Calculated properties

r2SCAN+rVV10 gives SnW<sub>3</sub>Ta<sub>4</sub> [Im-3m, cubic] a magnetic moment of 0.0 μB/atom.
r2SCAN predicts that ZnCu<sub>3</sub>Mg<sub>2</sub> [P6<sub>3</sub>/mmc, hexagonal] has a magnetic moment of 0.0 μB/atom.
r2SCAN predicts that MgIn2SnN4 [Pmn21] has a magnetic moment of 0.0 μB/atom.
r2SCAN predicts that Co2SiP4 [Fd-3m] has a magnetic moment of 0.0 μB/atom.
r2SCAN predicts that VThN<sub>3</sub> [C2/c, monoclinic] has a magnetic moment of 0.0 μB/atom.
r2SCAN+D4 predicts that YCI [P21/c] has a magnetic moment of 0.0 μB/atom.
r2SCAN+rVV10 gives Bi<sub>3</sub>SrBa<sub>6</sub>F<sub>8</sub> [Pbam, orthorhombic] a magnetic moment of 0.0 μB/atom.
r2SCAN predicts that Mo<sub>3</sub>WN<sub>6</sub> [P6<sub>3</sub>/mcm, hexagonal] has a magnetic moment of 0.0 μB/atom.
HSE06+D3 gives Bi<sub>2</sub>BaLi<sub>6</sub>Te [R3m, rhombohedral] a magnetic moment of 0.0 μB/atom.
r2SCANh gives Ge<sub>2</sub>WO<sub>6</sub> [Cc, monoclinic] a magnetic moment of 0.0 μB/atom.
r2SCAN predicts that Au<sub>3</sub>GdO<sub>6</sub> [P-3m1, trigonal] (remark: the magnetic order is undecided) has a magnetic moment of 0.7 μB/atom.
r2SCAN predicts that LaSb<sub>3</sub>Te<sub>7</sub>Se<sub>2</sub> [R3m, rhombohedral] has a magnetic moment of 0.0 μB/atom.